Relaxed structures from a DFT study of a free-standing (100) film of 6 cation layers cut from polar orthorhombic (Pca21) Hf0.5Zr0.5O2; polar axis c, Hf and Zr in alternate planes, 1×2 cell, bare, doped with 1 Ce for Hf per 51 Å² cell

They can include metastable forms, forms that only their symmetry keeps from distorting, and reference structures, such as a clean host or a free molecule. Many lattices were held, and may come from another functional. Learned potentials proposed many of the starting structures, and made any amorphous part.

A film (1 Ce, 11 Hf, 48 O and 12 Zr atoms), relaxed in r2SCAN+rVV10:
72
Lattice="5.0387 0 0 0 10.1229 0 0 0 29.4" pbc="T T F"
O 2.512 2.369 7.011
O 2.508 7.426 7.014
O 0.015 0.02 7.166
O 0.013 5.08 7.173
Zr 1.312 3.675 7.91
Zr 1.309 8.737 7.908
Hf 3.755 1.197 8.123
Hf 3.753 6.258 8.128
O 4.86 2.737 8.795
O 4.856 7.8 8.792
O 2.435 9.998 9.044
O 2.433 4.936 9.053
O 2.45 2.397 9.613
O 2.448 7.458 9.618
O 4.831 0.288 9.886
O 4.827 5.353 9.895
Zr 3.758 3.678 10.538
Zr 3.759 8.74 10.535
Hf 1.355 1.15 10.822
Hf 1.355 6.211 10.83
O 0.332 2.855 11.428
O 0.332 7.916 11.424
O 2.696 4.94 11.825
O 2.695 10.003 11.813
O 2.704 2.398 12.196
O 2.701 7.456 12.205
O 0.311 0.35 12.552
O 0.311 5.413 12.566
Zr 1.35 3.658 13.18
Zr 1.346 8.72 13.177
Hf 3.723 1.125 13.476
Hf 3.718 6.184 13.488
O 4.747 2.867 14.064
O 4.742 7.927 14.056
O 2.377 4.928 14.507
O 2.383 9.99 14.482
O 2.38 2.382 14.817
O 2.376 7.438 14.834
O 4.776 0.334 15.185
O 4.77 5.404 15.21
Zr 3.742 3.649 15.826
Zr 3.743 8.709 15.816
Hf 1.364 1.102 16.107
Hf 1.363 6.157 16.136
O 0.319 2.818 16.727
O 0.329 7.885 16.716
O 2.701 4.918 17.138
O 2.702 9.982 17.091
O 2.709 2.377 17.468
O 2.71 7.429 17.503
O 0.292 0.267 17.8
O 0.276 5.328 17.843
Zr 1.349 3.634 18.496
Zr 1.338 8.701 18.458
Hf 3.752 1.125 18.723
Hf 3.719 6.14 18.779
O 4.925 2.651 19.461
O 4.919 7.71 19.459
O 2.342 4.957 19.732
O 2.416 10.002 19.653
O 2.471 2.364 20.158
O 2.475 7.495 20.21
O 4.828 0.137 20.416
O 4.756 5.253 20.502
Hf 1.302 1.11 21.21
Zr 3.703 8.816 21.212
Zr 1.181 6.35 21.273
Ce 3.667 3.715 21.496
O 0.26 2.492 22.217
O 5.027 7.692 22.187
O 2.489 10.054 22.261
O 2.318 5.181 22.389

A film (1 Ce, 11 Hf, 48 O and 12 Zr atoms), relaxed in r2SCAN+rVV10:
72
Lattice="5.0387 0 0 0 10.1229 0 0 0 29.4" pbc="T T F"
O 2.489 2.366 7.003
O 2.489 7.425 7.003
O 5.032 0.018 7.158
O 5.032 5.079 7.16
Zr 1.289 3.673 7.899
Zr 1.288 8.735 7.898
Hf 3.733 1.195 8.115
Hf 3.733 6.256 8.117
O 4.838 2.735 8.783
O 4.836 7.798 8.782
O 2.416 4.931 9.04
O 2.416 9.993 9.037
O 2.43 2.391 9.605
O 2.43 7.453 9.605
O 4.81 0.287 9.881
O 4.811 5.349 9.884
Zr 3.74 3.674 10.526
Zr 3.74 8.735 10.526
Hf 1.336 1.147 10.818
Hf 1.339 6.207 10.82
O 0.317 2.856 11.416
O 0.317 7.916 11.414
O 2.682 4.937 11.813
O 2.679 9.999 11.809
O 2.687 2.392 12.189
O 2.688 7.453 12.19
O 0.296 0.351 12.552
O 0.3 5.414 12.557
Zr 1.336 3.655 13.17
Zr 1.335 8.718 13.167
Hf 3.705 1.122 13.474
Hf 3.708 6.185 13.476
O 4.726 2.87 14.046
O 4.726 7.934 14.045
O 2.365 4.927 14.491
O 2.362 9.988 14.486
O 2.363 2.376 14.815
O 2.364 7.439 14.813
O 4.752 0.348 15.194
O 4.754 5.406 15.203
Zr 3.726 3.645 15.812
Zr 3.723 8.709 15.81
Hf 1.343 1.105 16.119
Hf 1.36 6.158 16.112
O 0.322 2.85 16.702
O 0.32 7.892 16.692
O 2.698 4.917 17.119
O 2.686 9.977 17.105
O 2.687 2.373 17.487
O 2.693 7.414 17.476
O 0.276 0.271 17.812
O 0.304 5.381 17.848
Zr 1.344 3.675 18.48
Zr 1.307 8.66 18.458
Hf 3.713 1.08 18.719
Hf 3.723 6.164 18.781
O 4.883 2.674 19.389
O 4.77 7.835 19.41
O 2.488 4.851 19.722
O 2.345 9.985 19.66
O 2.481 2.319 20.226
O 2.371 7.43 20.194
O 4.752 0.19 20.466
O 4.877 5.192 20.466
Zr 3.632 8.782 21.149
Zr 3.812 3.608 21.152
Hf 1.269 1.093 21.261
Ce 1.3 6.147 21.668
O 0.13 2.512 22.126
O 4.764 7.547 22.232
O 2.344 9.9 22.267
O 2.639 4.709 22.397

A film (1 Ce, 11 Hf, 48 O and 12 Zr atoms), relaxed in r2SCAN+rVV10:
72
Lattice="5.0387 0 0 0 10.1229 0 0 0 29.4" pbc="T T F"
O 2.341 2.36 7
O 2.344 7.426 6.995
O 4.88 0.004 7.142
O 4.881 5.065 7.131
Zr 1.137 3.672 7.889
Zr 1.141 8.732 7.892
Hf 3.589 1.185 8.103
Hf 3.591 6.247 8.095
O 4.702 2.714 8.779
O 4.705 7.773 8.78
O 2.27 4.932 9.017
O 2.269 9.992 9.027
O 2.291 2.388 9.609
O 2.292 7.451 9.6
O 4.677 5.315 9.84
O 4.674 0.258 9.855
Zr 3.602 3.667 10.522
Zr 3.598 8.729 10.523
Hf 1.191 1.131 10.8
Hf 1.19 6.192 10.786
O 0.147 2.807 11.424
O 0.145 7.869 11.423
O 2.516 4.92 11.775
O 2.516 9.98 11.791
O 2.52 2.371 12.21
O 2.518 7.435 12.196
O 0.118 0.291 12.505
O 0.117 5.348 12.481
Zr 1.161 3.641 13.172
Zr 1.162 8.701 13.17
Hf 3.57 6.153 13.433
Hf 3.566 1.092 13.457
O 4.606 2.766 14.071
O 4.597 7.837 14.065
O 2.253 4.91 14.437
O 2.243 9.971 14.464
O 2.195 2.372 14.835
O 2.186 7.435 14.817
O 4.7 0.181 15.132
O 4.709 5.237 15.082
Zr 3.566 3.638 15.795
Zr 3.548 8.693 15.794
Hf 1.201 1.072 16.112
Hf 1.19 6.135 16.078
O 4.879 2.462 16.781
O 4.857 7.509 16.761
O 2.642 5.04 17.044
O 2.679 10.101 17.095
O 2.395 2.494 17.474
O 2.391 7.572 17.49
O 0.206 5.16 17.741
O 0.281 0.143 17.841
Hf 3.861 6.484 18.431
Hf 3.842 1.415 18.467
Zr 1.476 3.898 18.702
Zr 1.58 9.022 18.786
O 0.036 2.64 19.443
O 0.158 7.635 19.426
O 2.903 5.086 19.615
O 3.083 10.099 19.705
O 2.628 2.558 20.196
O 2.751 7.565 20.211
O 0.461 4.943 20.43
O 0.631 9.912 20.58
Zr 4.067 3.731 21.129
Zr 4.238 8.645 21.186
Hf 1.714 6.18 21.269
Ce 1.779 1.15 21.701
O 0.012 2.36 22.21
O 0.374 7.364 22.165
O 2.875 4.929 22.258
O 3.08 9.783 22.405

A film (1 Ce, 11 Hf, 48 O and 12 Zr atoms), relaxed in r2SCAN+rVV10:
72
Lattice="5.0387 0 0 0 10.1229 0 0 0 29.6" pbc="T T F"
O 4.852 0.914 7.025
O 4.852 5.976 7.021
O 2.333 3.233 7.244
O 2.334 8.297 7.242
Zr 1.098 4.734 7.899
Zr 1.099 9.795 7.902
Hf 3.649 2.064 8.183
Hf 3.65 7.126 8.18
O 4.889 3.517 8.767
O 4.89 8.578 8.769
O 2.533 0.537 9.096
O 2.534 5.599 9.091
O 0.034 5.958 9.647
O 0.034 0.895 9.652
O 2.737 2.914 9.999
O 2.734 7.977 9.994
Zr 3.964 4.471 10.551
Zr 3.963 9.532 10.553
Hf 1.454 1.682 10.92
Hf 1.454 6.745 10.916
O 0.228 3.225 11.428
O 0.225 8.284 11.431
O 2.523 0.15 11.881
O 2.522 5.212 11.875
O 5.023 0.568 12.284
O 5.023 5.631 12.277
O 2.311 2.531 12.707
O 2.313 7.596 12.699
Zr 1.062 4.089 13.223
Zr 1.061 9.147 13.228
Hf 3.577 1.268 13.617
Hf 3.58 6.335 13.61
O 4.802 2.83 14.098
O 4.803 7.893 14.105
O 2.508 4.809 14.58
O 2.502 9.869 14.589
O 0.005 0.174 14.949
O 0.011 5.241 14.942
O 2.726 2.127 15.394
O 2.723 7.194 15.378
Zr 3.973 3.683 15.893
Zr 3.971 8.74 15.911
Hf 1.458 0.858 16.294
Hf 1.465 5.929 16.293
O 0.226 2.418 16.783
O 0.232 7.487 16.792
O 2.547 4.412 17.244
O 2.531 9.473 17.261
O 0.011 4.82 17.632
O 5.022 9.904 17.644
O 2.347 6.813 18.041
O 2.3 1.716 18.083
Zr 1.041 3.232 18.592
Zr 1.082 8.356 18.601
Hf 3.594 5.538 18.924
Hf 3.582 0.457 19.001
O 4.767 2.046 19.528
O 4.897 7.025 19.489
O 2.435 4.1 19.859
O 2.53 9.064 19.898
O 5.032 9.483 20.339
O 4.959 4.453 20.42
O 2.727 6.469 20.704
O 2.626 1.422 20.77
Zr 3.809 2.948 21.334
Zr 3.973 7.923 21.277
Hf 1.402 5.304 21.512
Ce 1.371 0.193 21.921
O 0.326 6.85 22.255
O 0.098 1.86 22.374
O 2.576 4.067 22.498
O 3.007 9.145 22.579

A film (1 Ce, 11 Hf, 48 O and 12 Zr atoms), relaxed in r2SCAN+rVV10:
72
Lattice="5.0387 0 0 0 10.1229 0 0 0 29.4" pbc="T T F"
O 2.523 2.312 6.987
O 2.532 7.385 6.985
O 0.033 5.033 7.137
O 0.029 10.09 7.152
Zr 1.326 3.625 7.881
Zr 1.33 8.686 7.888
Hf 3.768 1.146 8.103
Hf 3.774 6.208 8.094
O 4.87 2.689 8.762
O 4.879 7.746 8.774
O 2.453 4.888 9.014
O 2.448 9.948 9.034
O 2.462 2.347 9.59
O 2.467 7.41 9.583
O 4.842 0.242 9.874
O 4.85 5.296 9.854
Zr 3.777 3.626 10.507
Zr 3.776 8.687 10.514
Hf 1.374 1.097 10.806
Hf 1.373 6.16 10.79
O 0.352 2.804 11.393
O 0.351 7.865 11.406
O 2.715 4.892 11.777
O 2.716 9.951 11.806
O 2.723 2.344 12.175
O 2.729 7.411 12.161
O 0.332 0.302 12.545
O 0.331 5.358 12.515
Zr 1.367 3.605 13.146
Zr 1.376 8.668 13.152
Hf 3.747 6.135 13.44
Hf 3.734 1.07 13.465
O 4.762 2.811 14.022
O 4.771 7.88 14.047
O 2.411 4.878 14.438
O 2.398 9.934 14.495
O 2.391 2.321 14.801
O 2.396 7.395 14.771
O 4.804 5.344 15.141
O 4.788 0.295 15.188
Zr 3.773 3.593 15.781
Zr 3.769 8.656 15.791
Hf 1.374 1.05 16.121
Hf 1.394 6.108 16.067
O 0.364 2.772 16.686
O 0.342 7.818 16.725
O 2.709 4.85 17.031
O 2.72 9.934 17.142
O 2.75 2.317 17.449
O 2.772 7.385 17.382
O 0.306 5.246 17.741
O 0.249 0.209 17.833
Zr 1.404 3.614 18.391
Zr 1.428 8.663 18.436
Hf 3.864 6.223 18.698
Hf 3.684 1.026 18.79
O 4.935 2.593 19.423
O 0.217 7.507 19.473
O 2.442 5.024 19.562
O 2.136 10.108 19.768
O 2.76 7.553 20.02
O 2.417 2.518 20.097
O 4.814 5.252 20.478
O 4.549 0.19 20.558
Zr 1.415 6.3 21.027
Hf 0.926 1.498 21.085
Zr 3.61 3.835 21.185
Ce 3.069 9.086 21.697
O 4.888 2.716 22.179
O 2.402 5.006 22.197
O 1.393 7.897 22.239
O 2.106 0.618 22.415

A film (1 Ce, 11 Hf, 48 O and 12 Zr atoms), relaxed in r2SCAN+rVV10:
72
Lattice="5.0387 0 0 0 10.1229 0 0 0 29.4" pbc="T T F"
O 2.474 2.36 7.006
O 2.472 7.421 7.004
O 5.017 0.016 7.166
O 5.015 5.076 7.166
Zr 1.274 3.669 7.901
Zr 1.274 8.73 7.902
Hf 3.717 1.192 8.122
Hf 3.716 6.253 8.121
O 4.821 2.736 8.786
O 4.818 7.798 8.784
O 2.397 4.929 9.045
O 2.399 9.99 9.045
O 2.415 2.389 9.606
O 2.41 7.451 9.604
O 4.792 0.291 9.892
O 4.789 5.354 9.892
Zr 3.725 3.671 10.529
Zr 3.721 8.733 10.528
Hf 1.325 1.145 10.823
Hf 1.322 6.208 10.823
O 0.312 2.864 11.413
O 0.304 7.923 11.414
O 2.668 4.937 11.818
O 2.669 9.997 11.819
O 2.683 2.392 12.188
O 2.672 7.454 12.183
O 0.292 0.364 12.563
O 0.288 5.423 12.566
Zr 1.329 3.658 13.166
Zr 1.321 8.719 13.17
Hf 3.7 1.124 13.484
Hf 3.691 6.191 13.475
O 4.716 2.882 14.041
O 4.688 7.956 14.032
O 2.345 4.936 14.5
O 2.348 9.995 14.499
O 2.358 2.391 14.804
O 2.321 7.444 14.794
O 4.74 0.361 15.214
O 4.725 5.438 15.216
Zr 3.714 3.665 15.805
Zr 3.693 8.697 15.806
Hf 1.35 1.126 16.106
Hf 1.351 6.166 16.127
O 0.329 2.911 16.677
O 0.306 7.913 16.669
O 2.667 4.888 17.142
O 2.714 10.002 17.124
O 2.737 7.367 17.436
O 2.663 2.379 17.484
O 0.311 0.47 17.831
O 0.29 5.404 17.869
Zr 1.308 3.654 18.479
Ce 1.285 8.727 18.59
Zr 3.723 1.162 18.767
Hf 3.691 6.111 18.784
O 4.747 2.827 19.395
O 4.652 7.765 19.472
O 2.347 4.918 19.744
O 2.536 10.026 19.833
O 2.37 2.384 20.278
O 2.395 7.4 20.419
O 4.986 0.042 20.482
O 4.787 5.222 20.532
Zr 3.722 3.66 21.248
Zr 3.77 8.717 21.308
Hf 1.351 1.057 21.406
Hf 1.282 6.09 21.425
O 0.002 2.424 22.114
O 0.047 7.512 22.207
O 2.455 4.805 22.365
O 2.547 9.953 22.396

A film (1 Ce, 11 Hf, 48 O and 12 Zr atoms), relaxed in r2SCAN+rVV10:
72
Lattice="5.0387 0 0 0 10.1229 0 0 0 29.4" pbc="T T F"
O 2.469 2.359 7
O 2.468 7.419 7.002
O 5.011 0.011 7.153
O 5.01 5.071 7.157
Zr 1.269 3.667 7.898
Zr 1.269 8.73 7.895
Hf 3.714 1.188 8.111
Hf 3.713 6.249 8.114
O 4.818 2.727 8.783
O 4.82 7.789 8.78
O 2.396 4.925 9.037
O 2.397 9.987 9.033
O 2.409 2.387 9.602
O 2.414 7.446 9.605
O 4.794 0.278 9.874
O 4.793 5.34 9.879
Zr 3.719 3.667 10.525
Zr 3.725 8.728 10.523
Hf 1.318 1.139 10.812
Hf 1.319 6.201 10.815
O 0.292 2.842 11.419
O 0.303 7.91 11.412
O 2.659 4.93 11.807
O 2.661 9.993 11.798
O 2.67 2.387 12.184
O 2.676 7.446 12.193
O 0.276 0.339 12.545
O 0.275 5.399 12.547
Zr 1.314 3.648 13.164
Zr 1.328 8.715 13.164
Hf 3.694 1.121 13.468
Hf 3.694 6.175 13.475
O 4.737 7.904 14.048
O 4.711 2.86 14.065
O 2.343 4.929 14.479
O 2.355 9.989 14.469
O 2.324 2.384 14.796
O 2.369 7.437 14.821
O 4.743 0.325 15.187
O 4.746 5.387 15.205
Zr 3.678 3.649 15.81
Zr 3.74 8.691 15.811
Hf 1.338 1.088 16.1
Hf 1.336 6.182 16.112
O 0.324 7.891 16.711
O 0.145 2.726 16.798
O 2.667 4.939 17.118
O 2.69 9.948 17.066
O 2.537 2.433 17.413
O 2.699 7.416 17.519
O 0.399 0.227 17.814
O 0.26 5.377 17.831
Zr 1.303 3.729 18.475
Zr 1.37 8.678 18.515
Ce 3.778 1.169 18.746
Hf 3.725 6.179 18.817
O 4.836 7.813 19.419
O 4.833 2.921 19.514
O 2.377 4.936 19.73
O 2.388 9.941 19.799
O 2.475 7.412 20.299
O 2.419 2.401 20.387
O 4.907 0.131 20.589
O 4.791 5.298 20.55
Zr 3.761 3.708 21.31
Zr 3.773 8.751 21.288
Hf 1.311 6.173 21.377
Hf 1.351 1.081 21.453
O 0.041 2.485 22.193
O 0.096 7.586 22.178
O 2.477 4.919 22.356
O 2.557 9.954 22.4

A film (1 Ce, 11 Hf, 48 O and 12 Zr atoms), relaxed in r2SCAN+rVV10:
72
Lattice="5.0387 0 0 0 10.1229 0 0 0 29.4" pbc="T T F"
O 2.484 2.393 7.02
O 2.491 7.453 7.013
O 5.031 0.047 7.176
O 5.034 5.109 7.179
Zr 1.286 3.699 7.919
Zr 1.292 8.762 7.91
Hf 3.73 1.221 8.133
Hf 3.732 6.286 8.131
O 4.827 2.769 8.798
O 4.84 7.826 8.794
O 2.414 4.961 9.06
O 2.413 10.019 9.054
O 2.419 2.42 9.623
O 2.437 7.48 9.612
O 4.803 0.323 9.896
O 4.81 5.379 9.905
Zr 3.733 3.702 10.539
Zr 3.746 8.762 10.541
Hf 1.326 1.173 10.839
Hf 1.345 6.236 10.828
O 0.302 2.882 11.434
O 0.347 7.96 11.409
O 2.686 4.969 11.836
O 2.679 10.031 11.823
O 2.669 2.431 12.204
O 2.726 7.482 12.185
O 0.286 0.375 12.57
O 0.314 5.46 12.578
Zr 1.328 3.699 13.186
Zr 1.359 8.728 13.169
Hf 3.697 1.171 13.473
Hf 3.7 6.202 13.5
O 4.707 2.953 14.048
O 4.747 7.943 14.029
O 2.379 4.923 14.53
O 2.334 10.039 14.497
O 2.313 7.404 14.786
O 2.367 2.415 14.852
O 4.739 0.527 15.193
O 4.752 5.451 15.251
Zr 3.73 3.672 15.843
Ce 3.769 8.759 15.925
Zr 1.34 1.168 16.164
Hf 1.384 6.136 16.164
O 0.323 2.886 16.76
O 0.445 7.854 16.788
O 2.715 4.908 17.176
O 2.568 10.031 17.261
O 2.686 2.383 17.585
O 2.683 7.388 17.65
O 0.141 0.178 17.825
O 0.301 5.345 17.89
Zr 1.311 3.654 18.552
Zr 1.299 8.688 18.583
Hf 3.691 1.073 18.845
Hf 3.738 6.111 18.847
O 4.852 2.664 19.46
O 4.824 7.736 19.49
O 2.432 4.861 19.787
O 2.402 9.932 19.803
O 2.468 2.297 20.368
O 2.457 7.361 20.385
O 4.861 0.082 20.523
O 4.882 5.132 20.53
Zr 3.779 3.612 21.304
Zr 3.774 8.677 21.312
Hf 1.327 1.013 21.412
Hf 1.332 6.074 21.425
O 0.07 2.415 22.195
O 0.065 7.471 22.203
O 2.525 4.817 22.382
O 2.513 9.886 22.387

A film (1 Ce, 11 Hf, 48 O and 12 Zr atoms), relaxed in r2SCAN+rVV10:
72
Lattice="5.0387 0 0 0 10.1229 0 0 0 29.4" pbc="T T F"
O 2.519 2.384 7.021
O 2.511 7.446 7.024
O 0.021 0.038 7.179
O 0.017 5.097 7.176
Zr 1.317 3.694 7.915
Zr 1.313 8.753 7.922
Hf 3.761 1.216 8.134
Hf 3.757 6.274 8.134
O 4.87 2.752 8.803
O 4.856 7.818 8.803
O 2.44 4.95 9.055
O 2.442 10.014 9.059
O 2.464 2.411 9.624
O 2.445 7.474 9.629
O 4.84 0.301 9.902
O 4.833 5.368 9.892
Zr 3.771 3.695 10.548
Zr 3.757 8.758 10.544
Hf 1.364 1.168 10.832
Hf 1.349 6.226 10.84
O 0.358 2.878 11.425
O 0.315 7.923 11.445
O 2.698 4.962 11.821
O 2.703 10.024 11.833
O 2.738 2.415 12.206
O 2.687 7.486 12.216
O 0.322 0.375 12.574
O 0.301 5.412 12.562
Zr 1.371 3.658 13.184
Zr 1.345 8.752 13.193
Hf 3.718 1.131 13.506
Hf 3.72 6.219 13.471
O 4.78 2.85 14.062
O 4.748 7.976 14.074
O 2.367 4.964 14.49
O 2.408 9.968 14.526
O 2.332 2.332 14.823
O 2.407 7.461 14.868
O 4.785 0.345 15.23
O 4.781 5.539 15.17
Zr 3.767 8.724 15.865
Ce 3.795 3.694 15.958
Zr 1.351 6.22 16.145
Hf 1.382 1.054 16.165
O 0.341 7.885 16.782
O 0.397 2.686 16.874
O 2.702 9.969 17.167
O 2.527 4.963 17.253
O 2.76 7.463 17.586
O 2.707 2.351 17.685
O 0.059 5.108 17.793
O 0.241 0.158 17.859
Zr 1.306 3.613 18.612
Zr 1.362 8.695 18.561
Hf 3.755 1.04 18.836
Hf 3.699 6.119 18.837
O 0.102 7.43 19.481
O 5.037 2.436 19.593
O 2.299 4.99 19.788
O 2.355 10.033 19.776
O 2.478 2.461 20.407
O 2.551 7.505 20.36
O 4.788 0.019 20.533
O 4.754 5.098 20.525
Hf 1.074 1.306 21.314
Hf 1.101 6.353 21.258
Zr 3.526 3.848 21.467
Zr 3.519 8.926 21.461
O 4.942 7.655 22.198
O 4.908 2.576 22.275
O 2.266 0.063 22.379
O 2.27 5.12 22.368
